With r2SCAN with HSE06 band edges, we obtain for F on O's site in delafossite YCuO2 in R-3m (remark: further charges may be stable) an E(+1/0) - E_VBM of 2.49 eV, an E_CBM - E(+1/0) of 1.42 eV, an E(0/-1) - E_VBM of 2.73 eV and an E_CBM - E(0/-1) of 1.19 eV. Calculations on Al on Mg's site in CaAl2Si2-type BaMg2As2 in P-3m1 with HSE06 yield an E(+1/0) - E_VBM of 1.64 eV and an E_CBM - E(+1/0) of 0.03 eV. Calculations on the (001) surface of SrLaCuSe3 in Cmcm (ending in half a plane of SrCuSe over Se, from the bulk band edges) with HSE06 yield an E_vac − E_VBM of 5.61 eV. With r2SCAN+rVV10, we obtain for an electron trapped by its own lattice distortion in bismuthinite (bismuth sulphide) (remark: no self-trapped carrier was found) a self-trapping energy of 0.00 eV. Calculations on the random-alloy phase of V0.75Mo2.25Si in Pm-3n, no. 223 with r2SCAN yield an enthalpy of formation of -0.42 eV/atom. With r2SCAN+rVV10, we obtain for the (100) surface of La3Y2ScTe6 in C2/m (ending in LaYTe over Te) an outward shift δz of outer Y atoms with respect to mid-slab of -0.26 Å, an outward shift δz of outer Te atoms with respect to mid-slab of 0.42 Å and an outward shift δz of outer La atoms with respect to mid-slab of -0.24 Å. Calculations on the (0 0 1) surface of C5H5CoN5O3 in P-1, no. 2 (top layer H, then HO) with r2SCAN+rVV10 yield a magnetization integrated within the sphere around each topmost Co atom of 2.54 μB. Calculations on the (001) surface of PuRuB2 in Pnma (ending in Ru over Pu) with r2SCAN yield an outward shift δz of outer Ru atoms with respect to mid-slab of -0.28 Å. Calculations on the (0001) surface of W-Rh compound WRh3 in P63/mmc, no. 194 (top layer WRh3, then WRh3) with r2SCAN yield an electron work function of 5.28 eV. With r2SCAN, we obtain for Ga at infinite dilution in scandium cobalt boride Sc2Co21B6 in Fm-3m, no. 225 (remark: it replaces Sc) a ΔH_soln (at solute saturation) of -0.13 eV and a change in volume on solute incorporation of -5.2 Å³ per solute atom. Calculations on the (0001) surface of InGeTe2 in R-3m (ending in half a plane of Ge over Te) with r2SCAN+rVV10 yield a tensile surface stress τ averaged over in-plane directions of 0.3 N/m. With r2SCAN+rVV10 with HSE06 band edges, we obtain for Zr vacancy in 1T-ZrS2 in P-3m1 (in the growth that favours it most) (remark: further charges may be stable) a formation energy ΔEf with the Fermi level at the center of the bandgap of 3.23 eV. With r2SCAN, we obtain for a neutral Sc vacancy in Sc3ZnN in Pm-3m (Sc-rich) an unrelaxed defect formation energy of 3.70 eV and a total moment difference (final − initial) of 0.0 μB. With r2SCAN, we obtain for beta-hafnium molybdate a mean atomic volume of 12.9 Å³/atom. Calculations on V on Cu's site in Y3Cu3Sb4 in I-43d (in the growth that favours it most) with r2SCAN with HSE06 band edges yield a defect formation energy at the valence band maximum (q = 0) of 2.39 eV, a defect formation energy at the valence band maximum (q = -1) of 2.58 eV and a defect formation energy at the valence band maximum (q = -2) of 3.72 eV. Calculations on a Co atom occupying a Zn lattice site (CoZn) in copper zinc aluminum telluride CuZn2AlTe4 in I-42m, no. 121 with r2SCAN+rVV10 with HSE06 band edges yield a 0–0 transition energy for hole capture starting from charge state -1 of 1.29 eV, an E_rel (h⁺ capture at q = -1) of 0.13 eV, an average vibrational quantum for hole capture by a center of charge -1 of 21 meV, a lower-bound estimate of the Huang–Rhys parameter S for hole trapping in charge state -1 of 6.1, a classical barrier height Eb for nonradiative h⁺ capture at q = -1 of 2.57 eV and a luminescence peak if a centre of charge -1 captures a hole radiatively of 1.16 eV.